DFT results

| Crystal | Space group | Case | Theory | Remark | Theoretical Eg [eV] |
|---|---|---|---|---|---|
| GaAl2P2Sb | I-4m2 | +1% biaxial strain in the (001) plane | HSE | - | 1.69 |
| SrMgSbH | P3m1 | - | HSE | - | 2.05 |
| Li2MgCdBiSb | Pmm2 | +3.6% shear strain between [001] and [100] | r2SCAN+SOC | - | 0.38 |
| La2Fe2Al2C | C2/m | - | HSE | - | 0.00 |
| CaNiZn4 | P-6m2 | - | DFT-LDA | - | 0.00 |
| Ge2In2Te5 | P-3m1 | - | HSE | - | 0.00 |
| Li2IBr | I-42d | - | TASK | - | 7.17 |
| In2GaP2As | I-4m2 | +1.5% biaxial strain in the (001) plane | BEEF-vdW | doubtful: the gap is so narrow that the bands may be crossed or inverted | 0.13 |
| intermetallic Ca2Rh3In | R-3m | - | rVV10 | - | 0.00 |
| titanium zirconium molybdenum nitride Ti2ZrMoN4 | P-6m2 | - | HSE12+SOC | - | 0.00 |
| Cd3Zn3Se5Te | P3m1 | - | GW (G₀W₀@HSE06) | - | 1.76 |
| potassium copper oxide KCuO | Cmcm | - | GGA-PBEsol | - | 1.18 |